Computed values

InCl (001) (Cmcm), t_film = 13.4 Å
functional: GGA-PBE
electron affinity: 3.25 eV

greenockite (CdS), (10-10) facet, t_film = 14.5 Å
functional: GGA-PBE
electron affinity: 4.60 eV
expt.: CdS (P63mc): electron affinity = 432 kJ/mol (300 K)

GaSe, two-dimensional crystal
functional: GGA-PBEsol
electron affinity: 3.75 eV

CsTlClI (110) (P4mm), t_film = 6.8 Å
functional: r²SCAN
electron affinity: 1.28 eV

chalcopyrite CuGaSe2 (110), t_film = 5.9 Å
functional: LDA
electron affinity: 4.71 eV
expt.: CuGaSe2 (I-42d): electron affinity = 4 eV

Al3NAs2 (I-4m2), (100) surface, 7.5 Å film
functional: revTPSS
electron affinity: 4.17 eV

CrSiTe3, two-dimensional crystal
functional: GGA-PBEsol
electron affinity: 4.57 eV

CdZn2O3 (010) (Imm2), t_film = 20.4 Å
functional: PBE0@PBE
electron affinity: 5.50 eV

CaInAl2As (11-20) (P3m1), t_film = 4.4 Å
functional: GGA-PBE
electron affinity: 3.58 eV

ordered Ge0.5Si0.5O2 (010) (P2_12_12), t_film = 4.7 Å
functional: GGA-PBE
electron affinity: 4.14 eV

Hg3O2Cl2 (001) (P2_1/c), t_film = 9.6 Å
functional: PBE+D4
remark: doubtful: the cells may differ in a second way, such as a distortion that only some of them made, so their differences needn't come from the stated change
electron affinity: 5.15 eV

ordered SnS0.5Se0.5, two-dimensional crystal
functional: LDA
remark: doubtful
electron affinity: 3.80 eV

Ga2AlNAs2 (100) (Imm2), t_film = 3.7 Å
functional: GGA-PBE
electron affinity: 4.30 eV

InTe (R3m), two-dimensional crystal, 1 layer thick
functional: RPBE+D3
electron affinity: 3.86 eV

MgSiO3 (100) (C2/m), t_film = 6.2 Å
functional: GGA-PBEsol
electron affinity: 2.87 eV

ordered Al0.5Ga0.5N (11-20) (P3m1), t_film = 6.3 Å
functional: PBE0@PBE
electron affinity: 2.85 eV